## Pb5Si3C2 [Cm, #8]
DFT-r2SCAN results
formation energy: 0.47 eV per atom

## Ti2Ni2GeSi [P21/m, #11], (010) biaxial strain, ε = +0.5%
DFT-r2SCAN results
longest distance from Ni to its first shell of neighbours: 3.009 Å
strain normal to the (010) plane: -0.454 %